| Formula | Symmetry | Case | Theory | Result |
|---|---|---|---|---|
| WRuP2 | Pmn2_1 | +4.5% shear strain between [100] and [001] | PBEsol | mean distance to the closest neighbouring atom 2.430 angstrom; distance from tungsten to the closest atom in its first coordination shell 2.438 angstrom; maximum first-shell bond length around tungsten 2.489 angstrom |
| MoSSe | P-3m1 | - | PBE+D3(BJ) | cell volume per atom 18 Å^3/atom |